We ran VASP (PBEsol with hybrid band edges) on ZnTe:As ([As] = 10^16.9 cm⁻³, growth temperature 450 °C, anion share 0.3) and found that its log10 of the holes per cm³ is 16.86, its log10 of the compensating charge per cm³ is 12.32 and its supersaturation is -0.253 eV.